According to DD-r2SCAN, a Co atom occupying a Hf lattice site in monoclinic hafnium dioxide (space group P2<sub>1</sub>/c) (total spin moment of 4 μB in the -1 charge state and 3 μB in the -2 charge state) (remark: such barriers missed their lab check, and real ones can be far lower) has a Marcus barrier for electron capture in charge state -1 of 2.23 eV.